1. amorphous SiO2 with 4.1 Si-CH3 per nm², reaction RuO4 → RuO4* (with its Ru=O added across a bond of the surface's Si, which opens), 1.45 nm² cell, gas at 10 Pa: transition-state theory on HSE06-D3(BJ)//r²SCAN+rVV10 (remark: r2SCAN+rVV10 missed its lab check on sticking probabilities; a lower, reacted state exists; may include the release of crowding strain; one patch of a glass that a learned potential made; the slab may have a lower form; with estimated vibrations) log10(k/s⁻¹) from the adsorbed state at 250 °C -8.6